DFT results

AcRuGe [P4/nmm, #129]
functional: DFT (r2SCAN)
cell volume per atom: 24.0 Å³ per atom

W2ReSi6 [Fmmm]
functional: DFT (r2SCAN)
formation energy: -0.28 eV/atom